Computed values

amorphous In-Ga oxide (In:Ga = 1:1), Ga atom (bonded to 4 O; 3.96 Å from the defect) at two interstitial H from a split H2 (charge 0; as one H on metal and a hydroxyl; the metals nearest to either H are In at 1.8 Å, Ga at 2.3 Å, In at 2.7 Å, In at 2.7 Å and In at 2.8 Å); HSE06 on r²SCAN geometries (remark: such values missed their lab check; a learned potential made the glass); nuclear quadrupole coupling constant C_Q of ⁷¹Ga: 13.9 MHz
amorphous mixed oxide of indium, gallium and zinc in the atomic proportions 1:3:2, Ga atom (bonded to 4 O at 1.81 to 1.90 Å), pristine structure from quench run 6; HSE06 on r²SCAN geometries (remark: such values missed their lab check; a learned potential made the glass); nuclear quadrupole coupling constant C_Q of ⁷¹Ga: 23.4 MHz
gallium zinc oxide (amorphous, 2 Ga per 1 Zn), Ga atom (bonded to 5 O; 3.26 Å from the defect) at interstitial H (charge -1; as H on metal; nearest metals Ga at 1.5 Å, Zn at 2.4 Å, Ga at 2.5 Å, Ga at 2.9 Å and Ga at 3.3 Å); LAK on r²SCAN geometries (remark: such values missed their lab check; a learned potential made the glass; usually not the lowest form at this charge); nuclear quadrupole coupling constant C_Q of ⁷¹Ga: 18.9 MHz
amorphous mixed oxide of indium, gallium and zinc in the atomic proportions 1:4:1, Ga atom (bonded to 4 O; 2.52 Å from the defect) at interstitial H (charge -1; as a hydroxyl; nearest metals Ga at 2.5 Å, In at 2.7 Å, In at 2.8 Å, In at 3.2 Å and Ga at 3.2 Å); HSE06 on r²SCAN geometries (remark: such values missed their lab check; a learned potential made the glass; metals trap two of the electrons, and in HSE06 such forms are almost never as stable as charge +1); nuclear quadrupole coupling constant C_Q of ⁷¹Ga: 11.8 MHz
amorphous mixed oxide of indium, gallium and zinc in the atomic proportions 1:2:1, Ga atom (bonded to 5 O at 1.85 to 2.30 Å), pristine structure from quench run 8; HSE06 on r²SCAN geometries (remark: such values missed their lab check; a learned potential made the glass); nuclear quadrupole coupling constant C_Q of ⁷¹Ga: 22.1 MHz
amorphous mixed oxide of indium, gallium and zinc in the atomic proportions 2:3:1, Ga atom (bonded to 4 O at 1.79 to 1.95 Å), pristine structure from quench run 8; r2SCAN (remark: such values missed their lab check; a learned potential made the glass); nuclear quadrupole coupling constant C_Q of ⁷¹Ga: -29.9 MHz; η$_Q$: 0.36
indium gallium oxide (amorphous, 2 In per 1 Ga), Ga atom (bonded to 4 O at 1.83 to 1.89 Å) (the higher in coupling of 2 such), pristine structure from quench run 3; r2SCAN (remark: such values missed their lab check; a learned potential made the glass); nuclear quadrupole coupling constant C_Q of ⁷¹Ga: 16.0 MHz; η$_Q$: 0.33
indium gallium oxide (amorphous, 3 In per 1 Ga), Ga atom (bonded to 4 O; to 6 O without the defect; 2.98 Å from the defect) at interstitial H (charge -1; as H on metal; nearest metals In at 1.7 Å, In at 2.1 Å, In at 2.9 Å, Ga at 3.0 Å and In at 3.6 Å); LAK on r²SCAN geometries (remark: such values missed their lab check; a learned potential made the glass; usually not the lowest form at this charge; includes a lasting rearrangement of the glass); nuclear quadrupole coupling constant C_Q of ⁷¹Ga: -25.1 MHz
gallium zinc oxide (amorphous, 1 Ga per 1 Zn), Ga atom (bonded to 4 O; 3.86 Å from the defect) at an O vacancy (charge +2; the missing O was bonded to 1 Ga and 2 Zn; nearest metals Zn at 1.9 Å, Ga at 2.4 Å, Zn at 2.4 Å, Ga at 2.7 Å and Zn at 2.8 Å); r2SCAN (remark: such values missed their lab check; a learned potential made the glass); nuclear quadrupole coupling constant C_Q of ⁷¹Ga: 20.9 MHz; η$_Q$: 0.37
amorphous mixed oxide of indium, gallium and zinc in the atomic proportions 3:2:1, Ga atom (neighbours O at 1.85, 1.91, 1.99, 2.00 and 2.02 Å; nearest metal In at 3.04 Å; 2.62 Å from the defect) at interstitial H (charge +1; as a hydroxyl; nearest metals In at 2.6 Å, In at 2.6 Å, Ga at 2.6 Å, Ga at 2.7 Å and In at 3.0 Å); LAK on r²SCAN geometries (remark: such values missed their lab check; a learned potential made the glass); nuclear quadrupole coupling constant C_Q of ⁷¹Ga: -14.6 MHz; η$_Q$: 0.85
gallium zinc oxide (amorphous, 1 Ga per 2 Zn), Ga atom (bonded to 4 O at 1.81 to 1.90 Å), pristine structure from quench run 4; HSE06 on r²SCAN geometries (remark: such values missed their lab check; a learned potential made the glass); nuclear quadrupole coupling constant C_Q of ⁷¹Ga: 20.1 MHz
indium gallium oxide (amorphous, 1 In per 5 Ga), Ga atom (bonded to 4 O; 3.84 Å from the defect) at an O vacancy (charge +2; the missing O was bonded to 3 Ga; nearest metals Ga at 1.8 Å, Ga at 2.3 Å, Ga at 2.4 Å, Ga at 2.5 Å and In at 3.5 Å); HSE06 on r²SCAN geometries (remark: such values missed their lab check; a learned potential made the glass); nuclear quadrupole coupling constant C_Q of ⁷¹Ga: -17.4 MHz
indium gallium oxide (amorphous, 1 In per 2 Ga), Ga atom (bonded to 5 O at 1.83 to 1.99 Å), pristine structure from quench run 4; HSE06 on r²SCAN geometries (remark: such values missed their lab check; a learned potential made the glass); nuclear quadrupole coupling constant C_Q of ⁷¹Ga: -18.8 MHz
gallium zinc oxide (amorphous, 5 Ga per 1 Zn), Ga atom (bonded to 5 O; to 4 O without the defect; 2.45 Å from the defect) at interstitial H (charge -1; as a hydroxyl; nearest metals Ga at 2.4 Å, Ga at 2.5 Å, Ga at 2.9 Å, Ga at 3.0 Å and Ga at 3.2 Å); HSE06 on r²SCAN geometries (remark: such values missed their lab check; a learned potential made the glass; metals trap two of the electrons; includes a lasting rearrangement of the glass); nuclear quadrupole coupling constant C_Q of ⁷¹Ga: -7.4 MHz
amorphous mixed oxide of indium, gallium and zinc in the atomic proportions 5:1:6, Ga atom (bonded to 4 O; 3.25 Å from the defect) at an O vacancy with one H 2.7 Å away (charge -1; as H on metal; the missing O was bonded to 2 In and 2 Zn; the metals nearest to the vacant site are In at 1.7 Å, Zn at 1.9 Å, In at 2.0 Å, Zn at 2.7 Å and Ga at 3.6 Å); r2SCAN (remark: such values missed their lab check; a learned potential made the glass; it may ionize in a larger cell; metals trap two of the electrons, and in HSE06 such forms are almost never as stable as charge +1; the sign means little, as η is near 1); nuclear quadrupole coupling constant C_Q of ⁷¹Ga: 20.6 MHz; η$_Q$: 0.91
amorphous mixed oxide of indium, gallium and zinc in the atomic proportions 1:1:2, Ga atom (bonded to 5 O at 1.88 to 2.02 Å), pristine structure from quench run 7; r2SCAN (remark: such values missed their lab check; a learned potential made the glass); nuclear quadrupole coupling constant C_Q of ⁷¹Ga: 19.8 MHz; η$_Q$: 0.47
InGaZnO$_4$ (amorphous, low density, 4.75 g/cm³), Ga atom (neighbours O at 1.86, 1.89 and 1.90 Å; H at 1.57 Å; nearest metal In at 3.00 Å; 1.57 Å from the defect) at an O vacancy holding one H (charge -1; as H on metal; the missing O was bonded to 2 In, 1 Ga and 1 Zn; nearest metals In at 1.7 Å, Ga at 2.0 Å, In at 2.4 Å, Zn at 2.7 Å and Zn at 3.4 Å); HSE06 on r²SCAN geometries (remark: such values missed their lab check; a learned potential made the glass; it may ionize in a larger cell; metals trap two of the electrons, and in HSE06 such forms are almost never as stable as charge +1); nuclear quadrupole coupling constant C_Q of ⁷¹Ga: -16.4 MHz; η$_Q$: 0.58
Ga$_2$O$_3$ in the amorphous state, Ga atom (bonded to 5 O; 2.42 Å from the defect) at interstitial H (charge -1; as a hydroxyl; nearest metals Ga at 2.4 Å, Ga at 2.4 Å, Ga at 2.9 Å, Ga at 3.3 Å and Ga at 3.4 Å); LAK on r²SCAN geometries (remark: such values missed their lab check; a learned potential made the glass; metals trap two of the electrons; includes a lasting rearrangement of the glass); nuclear quadrupole coupling constant C_Q of ⁷¹Ga: -25.1 MHz
amorphous mixed oxide of indium, gallium and zinc in the atomic proportions 3:1:2, Ga atom (bonded to 4 O; 3.73 Å from the defect) at interstitial H (charge -1; as H on metal; nearest metals Ga at 1.7 Å, In at 1.9 Å, In at 2.3 Å, Zn at 3.2 Å and Ga at 3.5 Å); r2SCAN (remark: such values missed their lab check; a learned potential made the glass; usually not the lowest form at this charge; the sign means little, as η is near 1); nuclear quadrupole coupling constant C_Q of ⁷¹Ga: -8.1 MHz; η$_Q$: 0.99
amorphous mixed oxide of indium, gallium and zinc in the atomic proportions 1:1:4, Ga atom (bonded to 4 O; 3.27 Å from the defect) at interstitial H (charge +1; as a hydroxyl; nearest metals Zn at 2.3 Å, Ga at 2.4 Å, Zn at 2.5 Å, Ga at 2.6 Å and Zn at 3.1 Å); LAK on r²SCAN geometries (remark: such values missed their lab check; a learned potential made the glass; includes a lasting rearrangement of the glass); nuclear quadrupole coupling constant C_Q of ⁷¹Ga: -29.0 MHz
amorphous mixed oxide of indium, gallium and zinc in the atomic proportions 1:3:6, Ga atom (bonded to 4 O; 3.93 Å from the defect) at an O vacancy holding one H (charge +1; as H on metal; the missing O was bonded to 1 Ga and 3 Zn; nearest metals Zn at 1.6 Å, Ga at 2.3 Å, Zn at 2.5 Å, Ga at 3.0 Å and Zn at 3.2 Å); r2SCAN (remark: such values missed their lab check; a learned potential made the glass); nuclear quadrupole coupling constant C_Q of ⁷¹Ga: 18.2 MHz; η$_Q$: 0.75
amorphous In-Ga-Zn oxide (In:Ga:Zn = 2:1:1), Ga atom (bonded to 4 O; 3.75 Å from the defect) at an O vacancy holding two H (charge 0; as two H on metals; the missing O was bonded to 3 In; nearest metals In at 1.9 Å, In at 2.1 Å, In at 2.3 Å, In at 3.1 Å and Ga at 3.4 Å); LAK on r²SCAN geometries (remark: such values missed their lab check; a learned potential made the glass); nuclear quadrupole coupling constant C_Q of ⁷¹Ga: 11.4 MHz